Calculated properties

Compound & Symmetry & System & Functional & Remark & E$_{surf}$ [J m-2] \\
\hline
PtBe & P213 & (221) surface & r²SCAN & - & 1.9 \\
LiGaSe$_{2}$ & #156 & (11$\bar{2}$0)-oriented surface & r2SCAN+rVV10 & - & 0.3 \\
La32NTe23 & I-4 & (103) surface & r2SCAN+rVV10 & - & 0.9 \\
Ce$_{2}$Rh$_{2}$O$_{7}$ & #227 & (111)-oriented surface & r²SCAN & may be polar & 1.0 \\
ZnH(OH) & P21 & (111) surface & r2SCAN+rVV10 & - & 0.7 \\
Ca$_{6}$HfO$_{8}$ & #69 & (102)-oriented surface & r²SCAN & - & 0.8 \\
Pd$_{2}$Cu$_{3}$Hg$_{2}$ & #63 & (010)-oriented surface & r²SCAN & - & 0.4 \\
Cu(NO3)2 & R-3 & (10-11) surface & r2SCAN+U+rVV10 & perhaps lowered by a distortion & 0.3 \\